Calculated properties

Ba2Cu2NpSe5 [C2/m, no. 12]; HSE06 hybrid DFT; calculated smallest direct band-gap energy E_g,dir 1.36 eV
Ca2PtAl [R3m, no. 160]; r²SCAN+rVV10; bare Drude plasma energy 4.37 eV; smallest principal Drude plasma energy ħω_p 4.10 eV; position of the lowest plasmon resonance 9.48 eV; Q_LSP (−ε′/ε″) at 633 nm 0.90; solar absorptance at zero transmittance 32 %; VLT (10 nm film) 51 %
Sr8Bi5As [I-4, no. 82]; r²SCAN+rVV10; second-order elastic constant C16 -3.6 GPa
Sc2Mg2Ti [I4/mmm, no. 139]; r2SCAN meta-GGA; plasma frequency 2.61 eV; rms Fermi velocity ⟨v_F²⟩^(1/2) 3.50 ×10⁵ m/s; λ × ρ_0 29.4 ×10⁻¹⁶ Ω m²; ω_p,min 1.90 eV; ħω_p (max) 2.89 eV; resistivity scaling figure of merit ρλ for the best axis 25.7 ×10⁻¹⁶ Ω m²
Zr5GeBi3 [P63/mcm]; r2SCAN meta-GGA; interband imaginary permittivity ε″ at 0.5 eV 63; interband imaginary permittivity ε″ at 0.75 eV 48; interband imaginary permittivity ε″ at 1 eV 45; interband imaginary permittivity ε″ at 1.25 eV 42; interband imaginary permittivity ε″ at 1.5 eV 30; interband imaginary permittivity ε″ at 2 eV 17
YMgZn10 [Pmmm]; r2SCAN meta-GGA; reflectance at 450 nm 63 %; reflectance at 550 nm 63 %; reflectance at 633 nm 62 %; reflectance at 650 nm 62 %
CrRhBr6 [C2, no. 5]; r²SCAN+U+rVV10 shifted to the HSE06 gap; direct absorption edge (α = 1 μm⁻¹) 2.85 eV; calculated offset of the absorption onset above the band gap 0.17 eV; direct absorption edge (α = 10 μm⁻¹) 3.10 eV; direct contribution to the absorption coefficient at 589 nm 0.00 per μm; maximum theoretical PV efficiency for a 0.5-micrometer-thick absorber (direct absorption only) 6.1 %
ordered BaZr0.5Ti0.5N2 [P4mm, no. 99]; r2SCAN meta-GGA; B/G ratio 2.36; compressional wave velocity 5.44 km s⁻¹; v_t 2.83 km s⁻¹; Debye velocity 3.17 km s⁻¹; Debye temperature (Θ_D) 366 K; minimum lattice thermal conductivity κ_min 0.93 W/(m·K)
K2NiCl2F2 [C2/m, no. 12]; HSE06 hybrid DFT; calculated smallest direct band-gap energy E_g,dir 5.31 eV
Sc3Cu4Ge2Si2 [Immm, no. 71]; r2SCAN meta-GGA; electric field gradient V_zz at Cu -1.63 ×10²¹ V/m²; Cu quadrupolar asymmetry parameter η_Q 0.52; Cu quadrupolar coupling magnitude 8.67 MHz; max. NQR freq. (Cu) 4.53 MHz; electric field gradient V_zz at Ge 7.58 ×10²¹ V/m²; Ge quadrupolar asymmetry parameter η_Q 0.39
C2H10N2S4W [P212121]; r²SCAN+rVV10; N 2p electron count per atom (filled states) 3.9; centre of gravity of the occupied N 2p states with respect to the top of the valence band -8.48 eV; H 1s electron count per atom (filled states) 0.6; centre of gravity of the occupied H 1s states with respect to the top of the valence band -7.24 eV; W 5d electron count per atom (filled states) 4.6; centre of gravity of the occupied W 5d states with respect to the top of the valence band -2.91 eV
Cd2Ti3O8 [C2/m, no. 12]; r²SCAN shifted to the HSE06 gap; direct absorption edge (α = 1 μm⁻¹) 4.41 eV; calculated offset of the absorption onset above the band gap 0.29 eV; direct absorption edge (α = 10 μm⁻¹) 4.75 eV; direct contribution to the absorption coefficient at 589 nm 0.00 per μm; maximum theoretical PV efficiency for a 0.5-micrometer-thick absorber (direct absorption only) 0.0 %
NiAgZn2 [P4/mmm, no. 123]; r2SCAN meta-GGA; Fermi-level DOS projected onto Ni 3d orbitals (per eV per Ni atom) 0.48; Fermi-level DOS projected onto Ag 4d orbitals (per eV per Ag atom) 0.040; Fermi-level DOS projected onto Zn 3d orbitals (per eV per Zn atom) 0.007
ScVRu2 [P4/mmm]; r2SCAN meta-GGA; shear modulus 98.7 GPa; Young's modulus 255 GPa; Poisson ratio 0.29; D_calc 8.38 g/cm3; bulk modulus −V(∂P/∂V) 202 GPa; elastic anisotropy index Aᵁ 0.26
CaYMn2O6 [Pmn21, no. 31]; r²SCAN+U; electric field gradient V_zz at Ca -2.15 ×10²¹ V/m²; Ca quadrupolar asymmetry parameter η_Q 0.34; Ca quadrupolar coupling magnitude 2.12 MHz; max. NQR freq. (Ca) 0.450 MHz; electric field gradient V_zz at Y -6.53 ×10²¹ V/m²; Y quadrupolar asymmetry parameter η_Q 0.08
Mg2Pd2Pt4P [I4/mmm, no. 139]; r2SCAN meta-GGA; formation energy per atom -0.65 eV/atom
VRuRhGa [P4mm, no. 99], 99Ru Mössbauer spectrum; r2SCAN meta-GGA; Ru isomer shift δ (vs. Ru metal) -0.25 mm/s; quadrupolar coupling constant at the Ru nucleus -0.13 mm/s; electric field gradient V_zz at Ru -1.70 ×10²¹ V/m²; Ru quadrupolar asymmetry parameter η_Q 0.00
Bi2SnS4 [C2/m]; r²SCAN+rVV10 (remark: elastically unstable); second-order elastic constant C46 9.6 GPa
chromium germanium carbide MAX phase [P63/mmc, no. 194]; r2SCAN meta-GGA; Bader partial charge averaged over Cr sites 1.11 e; Bader partial charge averaged over Ge sites -0.63 e; Bader partial charge averaged over C sites -1.58 e
La3SbP2 [Immm, no. 71]; r²SCAN+rVV10; E_F-referenced center of mass of the occupied Sb 5p partial DOS -1.51 eV; P 3p electron count per atom (filled states) 4.0; E_F-referenced center of mass of the occupied P 3p partial DOS -1.71 eV
Y2HfIr3 [P4/mmm, no. 123]; r2SCAN meta-GGA; shear modulus 55.0 GPa; Young's modulus 148 GPa; Poisson ratio 0.34; D_calc 13.5 g/cm3; bulk modulus −V(∂P/∂V) 157 GPa; elastic anisotropy index Aᵁ 0.08
alluaudite-type AgCo3(HPO4)2(PO4); r²SCAN+U shifted to the HSE06 gap; direct absorption edge (α = 1 μm⁻¹) 4.93 eV; calculated offset of the absorption onset above the band gap 0.53 eV; direct absorption edge (α = 10 μm⁻¹) 6.06 eV; direct contribution to the absorption coefficient at 589 nm 0.00 per μm; maximum theoretical PV efficiency for a 0.5-micrometer-thick absorber (direct absorption only) 0.0 %
RaPa4O10 [I4/mmm, no. 139]; r2SCAN meta-GGA; net μ_spin (SOC) 0.10 μB per formula unit
GaV4Te4Se4 [F-43m, no. 216]; r2SCAN meta-GGA; electric field gradient V_zz at Ga 0.00 ×10²¹ V/m²; electric field gradient V_zz at V -0.38 ×10²¹ V/m²; V quadrupolar asymmetry parameter η_Q 0.00; V quadrupolar coupling magnitude 0.479 MHz; max. NQR freq. (V) 0.103 MHz; electric field gradient V_zz at Te 18.1 ×10²¹ V/m²